Calculated properties

1. Mg and Hf co-doped wurtzite AlN (8.33% and 8.33% of cation sites, respectively), (0001) film, -3% epitaxial strain, one Al40Mg4Hf4N48 SQS supercell: r²SCAN (remark: not checked against measurements) longitudinal bulk acoustic wave velocity along the c axis, open circuit 9.77 km/s
2. CHCHCHCHCCHO_ads on iridium (211): rev-vdW-DF2 net QTAIM charge on the adsorbate -0.63 e, ΔΦ upon adsorption (1 adsorbate per 1.09 nm²) -0.88 eV, largest harmonic frequency of the adsorbed species 3064 cm⁻¹
3. a-InGaZnO4 with interstitial H, independent structural model 5 with 168 atoms: r2SCAN + transition-state theory (remark: a learned potential made the glass; the activation energy is too high, to judge by measurements) common logarithm of the defect's effective diffusion coefficient in cm² s⁻¹, 100 °C, E_F = E_C, trapping at charge -1 included -17.4, common logarithm of the defect's effective diffusion coefficient in cm² s⁻¹, 200 °C, E_F = E_C, trapping at charge -1 included -14.1, common logarithm of the defect's effective diffusion coefficient in cm² s⁻¹, 300 °C, E_F = E_C, trapping at charge -1 included -12.0, common logarithm of the defect's effective diffusion coefficient in cm² s⁻¹, 400 °C, E_F = E_C, trapping at charge -1 included -10.5
4. initially clean Al(111) after adsorption of 29.0 O atoms per nm², 0.83 nm² slab cell: r2SCAN+rVV10 (remark: a rebuilt layer, which a real surface needn't reach) average Bader charge of added O bonded to 4 Al, at least one of which lies more than 0.6 Å above it -1.76 e, mean O–Al bond distance for added O coordinated to 4 Al and lying more than 0.6 Å below at least one of them 1.912 Å
5. interstitial Ir in amorphous Ru70Ta30, atom relaxed after insertion at the largest voids, unweighted mean over sites: r²SCAN (remark: this method missed its lab check; a learned potential made the glass; single hops understate the barrier to diffusion) energy barrier of the most facile single hop 1.93 eV
6. bare RuAl (110) substrate, C atom (bonded to H and 2 C, and to Ru of the surface; one of 3 alike) of intact adsorbed pyridine, adsorbed at a surface density of 1.00 × 10¹⁴ per cm²: r2SCAN on r2SCAN+rVV10 geometries C Bader charge (ground state) -0.06 e, Q_Bader of C (final state, incl. core-hole charge) -1.19 e, Bader electrons gained by the adsorbate upon core-hole creation (overestimates the charge transfer) 0.88, range of initial-state C 1s core-level shifts among like atoms (max − min) 0.33 eV
7. bis(1-dimethylamino-2-methyl-2-propoxo)germanium adsorbed on bare Cu(111), adsorbed as the whole molecule, 0.67 per square nanometre: vdW-DF2 (remark: the same calculation in r2SCAN+rVV10 missed its lab check) energy of adsorption, negative when adsorption is favorable -1.03 eV
8. gaseous TeMe(vinyl), name: methyl(vinyl)tellurium: B2GP-PLYP-D3(BJ)//ωB97X-D3(BJ) (remark: not checked against measurements) vertical IP 7.72 eV, adiabatic ionization energy (AIE) 7.66 eV